DFT results

| crystal | case | theory | remark | log10 of the forward rate constant in s⁻¹ (200 °C) | log10 of the forward rate constant in s⁻¹ (300 °C) | log10 of the forward rate constant in s⁻¹ (400 °C) | log10 of the backward rate constant in s⁻¹ (300 °C, per site at unit coverages) |
|---|---|---|---|---|---|---|---|
| surface reaction N2H4(ads) → NH2NH(ads) + H(ads) on Cp-covered Ru(0001) (1.9 Cp nm⁻²) | surface cell area 1.59 nm² | harmonic transition-state theory on optB88-vdW//rev-vdW-DF2 | the same calculation in rev-vdW-DF2 missed its lab check on clean surfaces' barriers | 6.7 | 7.9 | 8.8 | 0.4 |